rhombohedral GaRu2Mn [R-3m, No. 166], (10-10) biaxial strain, ε = +1.5% by HSE12s -> calculated band gap 0.0 eV
tetragonal CuPdSc2 [P4/mmm, No. 123] by PET-OMAD-S (machine-learned potential) -> energy of formation -0.6 eV per atom